DFT results

Q: What does LAK give for a sheet of MoS2 (+2% biaxial strain in its plane)?
A: The energy relative to the unstrained cell is 11.81 meV/atom and the mean in-plane stress, positive in tension is 3.026 N/m.

Task: estimate the SevenNet-l3i5 (machine-learned potential) result for VHfCN (R3m) (under biaxial strain of -1.5% in the (0001) plane).
Answer: energy relative to the unstrained cell 8.538 meV/atom and mean in-plane stress, positive in tension -8.819 GPa